First-principles data

1. BaSrZr2O6 [P4/mmm], +4.5% shear strain between [100] and [001]: PBE0@PBE calculated smallest direct gap 5.895 eV
2. BaSrPb2O6 [Pmma], Pmma order with 33% unlike pairs: DFT-LDA volume 15 Å³ per atom
3. Co2PtPd [P4/mmm, tetragonal]: GGA-PBE Drude plasma energy (along c) 6.036 eV, resistivity times mean free path, ρλ (mean over directions) 6.695 10⁻¹⁶ Ω m², resistivity times mean free path, ρλ (in the basal plane) 6.326 10⁻¹⁶ Ω m², resistivity times mean free path, ρλ (along c) 7.579 10⁻¹⁶ Ω m²
4. ZnV2O6 [C2], +0.5% uniaxial strain along [001]: GGA-PBEsol mean electron mass 3.35 electron masses
5. Fe2CoPd3Ni2 [Pmmm, orthorhombic], under biaxial strain of +3% in the (100) plane: MACE-MPA-0 (machine-learned potential) volume 13 Å³ per atom
6. Ga4SeS3 [P3m1], +1.6% biaxial strain in the (0001) plane, other dimensions held: PBE+D3(BJ) hole mass (harmonic mean over directions) 0.331 m_e, energy relative to the unstrained cell 4.094 meV/atom, mean in-plane stress, positive in tension 1.978 GPa
7. Co3Au3Sn2 [Amm2, orthorhombic]: GGA-PBEsol net moment 0.5 μB per atom
8. Y2Sc5GaN8 [P4/mmm]: PET-MAD-S 1.6 (machine-learned potential) bulk modulus 179 GPa